Computed values

compound, symmetry, theory, result
Na2WO2F4, Pbcn, r2SCAN, electron m* (∥ c) 6.8 mₑ; a-axis electron effective mass 8.9 mₑ
monoclinic AgZnAsS3, "Cc, #9", r2SCAN, electron effective mass along an axis tilted 5 degrees from [10−1] 0.45 mₑ; me*[010] 0.59 mₑ; electron effective mass along an axis tilted 5 degrees from [101] 1.3 mₑ
trigonal Rb3Ag2MgF9, "P-3m1, #164", r2SCAN, ab-plane effective electron mass 1.9 mₑ; electron m* (∥ c) 6.8 mₑ
monoclinic CsBaAsSe4, "P2_1/m, #11", r²SCAN+rVV10, me*[010] 0.39 mₑ; electron effective mass at 15° from the c axis 0.87 mₑ; effective mass of conduction electrons along a direction inclined 15° to the reciprocal lattice vector a* 1.4 mₑ
monoclinic Rb2InP2S7, "C2/m, #12", r²SCAN+rVV10, me*[010] 0.56 mₑ; electron effective mass at 4° from the c axis 0.92 mₑ; effective mass of conduction electrons along a direction inclined 4° to the reciprocal lattice vector a* 19 mₑ
monoclinic Rb3PrTb2Te6, "C2/m, #12", r²SCAN+rVV10, me*[010] 0.42 mₑ; a-axis electron effective mass 0.43 mₑ; out-of-plane (⊥ ab) electron effective mass m* 0.72 mₑ
monoclinic Al2GeBr8, "C2/m, #12", r²SCAN+rVV10, me* at 14° from a 1.4 mₑ; electron effective mass along a direction 14° from the reciprocal axis c* 2.0 mₑ; me*[010] 3.7 mₑ
rhombohedral KYO2, "R-3m, #166", r2SCAN, ab-plane effective electron mass 0.71 mₑ; electron m* (∥ c) 0.69 mₑ